Calculated properties

Calculations on gaseous Se(iPr)⁻ (singlet, anion of: isopropylselenium) with ωB97X-D3(BJ) yield a zero-point energy correction of 2.541 eV.
With ωB97X-D3(BJ), we obtain for gaseous Zr(OMe)4(NH3) (name: amminetetramethoxozirconium) a zero-point energy correction of 5.541 eV.
Calculations on gaseous CH3⁻ (singlet, anion of: methyl radical) with ωB97X-D3(BJ) yield a zero-point energy correction of 0.783 eV.
With ωB97X-D3(BJ), we obtain for gaseous NbF2⁻ (triplet, anion of: niobium difluoride) a zero-point energy correction of 0.081 eV.
Calculations on gaseous ZnCl(OEt) (name: chloro(ethoxo)zinc) with ωB97X-D3(BJ) yield a zero-point energy correction of 1.944 eV.
Calculations on gaseous GeMe(OH)2⁻ (singlet, anion of: dihydroxo(methyl)germanium) with ωB97X-D3(BJ) yield a zero-point energy correction of 1.686 eV.
Calculations on gaseous GaCl2(StBu)⁺ (doublet, cation of: (tert-butanethiolato)dichlorogallium) with ωB97X-D3(BJ) yield a zero-point energy correction of 3.443 eV.
With ωB97X-D3(BJ), we obtain for gaseous Ir(N2)⁺ (triplet, cation of: (dinitrogen)iridium) a zero-point energy correction of 0.215 eV.